First-principles data

BaAl2HfO6 (P2_1/m) / DFT (PBE) (remark: doubtful: it includes the strain energy of another functional's geometry) / formation enthalpy: -2.80 eV/atom
Sc2In2AlGaN6 (Cm) / DFT (LDA) (remark: doubtful: it includes the strain energy of another functional's geometry) / formation enthalpy: -1.09 eV/atom
SnTiN2Cl2 (Pmm2) / WC (remark: doubtful: it includes the strain energy of another functional's geometry) / formation enthalpy: -0.87 eV/atom
Ru2NiCo (R-3m) / DFT (PBEsol) / formation enthalpy: 0.17 eV/atom